Crystal, System, Method, Remark, ΔE‡_elec(gas) contribution to ΔG‡ (25 °C) [kJ mol⁻¹], "Solvation part of ΔG_act (continuum model, T = 25 °C) [kJ mol⁻¹]", ΔZPVE term in ΔG‡ (25 °C) [kJ mol⁻¹], Thermal contribution to the activation enthalpy (excluding zero-point energy) at 25 °C [kJ mol⁻¹], −TΔS contribution to ΔG‡ at 25 °C [kJ mol⁻¹]
aqueous cleavage of the Si-N bond of Si(OH)2-NH in the ring Si(OH)2NH(SiH2NH)3 (a cluster model of silicon nitride) by HF with H3O⁺, "microsolvated by 3 additional H2O, c(preassociated etchant) = 1 mol/L, associative path", ωB97M-V/SMD//B3LYP-D4, this method missed its lab check; ωB97M-V's Si-N barriers are far below those from measured etch rates, -117.0, 63.4, 20.7, -3.5, 63.9
aqueous cleavage of the Ge-Si bond of Ge(OSiH3)(SiH3)2-SiH3 (a cluster model of SiGe under its native oxide) by F⁻, "1 M etchant, 3 more waters treated explicitly, associative channel", ωB97M-V/SMD//B3LYP-D4, this method missed its lab check; ωB97M-V's barriers for Ge and SiGe are far above those from measured etch rates, 13.8, 74.0, -3.7, -3.3, 64.0
the aqueous cleavage of the Si-N bond of Si(NH2)3-NHSiH3 (a cluster model of silicon nitride) by H2O2 (keeping its O-O bond), "3 further explicit waters, etchant at 1 mol/L, associative path", ωB97M-V/SMD//B3LYP-D4, this method missed its lab check; ωB97M-V's Si-N barriers are far below those from measured etch rates, -29.3, 25.7, 6.7, -0.3, 51.7
peracetic acid oxidation of the Ge–Ge bond of the Ge model cluster Ge(GeH3)F2–GeH3 in water, "3 additional explicit water molecules, 1 M etchant, stepwise oxidation", ωB97M-V/SMD//B3LYP-D4, this method missed its lab check; ωB97M-V's barriers for Ge and SiGe are far above those from measured etch rates, 61.0, -5.4, 2.1, -0.1, 54.9
the aqueous cleavage of the Si-N bond of SiF3-N(SiH3)2 (a cluster model of silicon nitride) by F⁻ with NH4⁺, "3 further explicit waters, etchant at 1 mol/L, its parts already together, associative path", ωB97M-V/SMD//B3LYP-D4, this method missed its lab check; ωB97M-V's Si-N barriers are far below those from measured etch rates, 23.1, 19.7, -10.0, -4.9, 11.6
the aqueous cleavage of the Ge-N bond of Ge(OH)3-NHGeH3 (a cluster model of germanium oxynitride) by HF with H3O⁺, "3 further explicit waters, etchant at 1 mol/L, its parts already together, associative path", ωB97M-V/SMD//B3LYP-D4, this method missed its lab check, 101.7, -39.2, -6.4, 0.5, -0.3
the aqueous cleavage of the Si-Si bond of Si(BH3⁻)(SiH3)(OH)-SiH3 (a cluster model of silicon with boron) by HF2⁻, "3 further explicit waters, etchant at 1 mol/L, direct path with no adduct", ωB97M-V/SMD//B3LYP-D4, this method missed its lab check; continuum solvation is poor at so high a charge, 191.6, -165.5, 5.0, 0.6, 51.9
reaction in which OH⁻ cleaves the B–O bond of the borosilicate glass model fragment BF2-OSi(OH)3 in an aqueous medium, "1 M etchant, 3 more waters treated explicitly, associative channel", ωB97M-V/SMD//B3LYP-D4, "this method missed its lab check; rough, as its top isn't a saddle", 107.7, 7.7, -12.1, 4.1, -11.8
oxidation of the Si–H bond in SiF3-H by H2O2 in aqueous solution, "3 additional explicit water molecules, 1 M etchant, stepwise oxidation", ωB97M-V/SMD//B3LYP-D4, this method missed its lab check, 21.3, 12.2, -3.2, 1.0, 46.1
the aqueous oxidation of the Si-Si bond of SiH(SiH3)2-SiH3 (a cluster model of silicon) by peracetic acid, "3 further explicit waters, etchant at 1 mol/L, one-step oxidation", ωB97M-V/SMD//B3LYP-D4, this method missed its lab check, 102.9, -45.0, -0.6, -0.8, 51.7
the aqueous cleavage of the Si-O bond of Si(OH)3-OSiF3 (a cluster model of SiO2) by F⁻, "3 further explicit waters, etchant at 1 mol/L, associative path", ωB97M-V/SMD//B3LYP-D4, this method missed its lab check, -158.0, 102.5, 16.4, -5.7, 69.1
Si-N bond-breaking reaction of the SiON model cluster Si(OSiH3)(NH2)2-NHSiH3 by acid hydrolysis with H3O⁺ as the aqueous etchant, "1 M etchant, 3 more waters treated explicitly, associative channel", ωB97M-V/SMD//B3LYP-D4, "this method missed its lab check; probably overstates the barrier, as another protonated group would leave first; ωB97M-V's Si-N barriers are far below those from measured etch rates", 70.0, -17.7, -9.9, -7.0, 14.8